alpha-gallium nitride, substitutional boron impurity at the gallium site neighboring a substitutional fluorine impurity at the nitrogen site ($\mathrm{B_{Ga}}$–$\mathrm{F_{N}}$), charge +1, spin 1/2, about C1 symmetry, nucleus: Ga with 3 N at 1.95 to 1.96 Å, with the most spin | DD-PBE0 on HSE06 geometries (remark: this charge is never the stable one; the isotropic part lacks core polarization) | isotropic hyperfine parameter a(⁶⁹Ga): 2201 MHz | b(⁶⁹Ga) (axial hf term, A∥ = a + 2b): 82.5 MHz